DFT results

HISS predicts that H interstitial near SiO<sub>2</sub> on both polar faces of GaN (a-SiO<sub>2</sub> on N-face GaN(000-1), interface 2, 3.6 Å into the a-SiO<sub>2</sub>, 1 O neighbours for q = +1, 1 Ga for q = -1) (remark: one site in one model; shallow levels aren't counted; includes a wider rearrangement of the stack) has a q(E<sub>F</sub> = E<sub>VBM</sub>), GaN of 1 e and a most stable defect charge when the Fermi energy is at the bottom of the GaN conduction band of -1 e.

HISS gives nitrogen vacancy near the Al<sub>2</sub>O<sub>3</sub>/GaN(0001) interface (in GaN, 0.9 Å from interface 2 (GaN (000-1), N face, against Al<sub>2</sub>O<sub>3</sub>), 1 Al + 3 Ga neighbours) (remark: one site in one model; shallow levels aren't counted) a q(E<sub>F</sub> = E<sub>VBM</sub>), GaN of 3 e and a most stable defect charge when the Fermi energy is at the bottom of the GaN conduction band of 0.00 e.

TASK gives H interstitial near Si<sub>3</sub>N<sub>4</sub> on both polar faces of GaN (within amorphous Si<sub>3</sub>N<sub>4</sub>, 2.5 Å from interface 2, where it meets the (000-1) nitrogen face of GaN, attached to 1 N at charge +1 versus 1 Si at charge -1) (remark: one site in one model; shallow levels aren't counted; its depth differs with its charge) a q(E<sub>F</sub> = E<sub>VBM</sub>), GaN of 1 e and a most stable defect charge when the Fermi energy is at the bottom of the GaN conduction band of -1 e.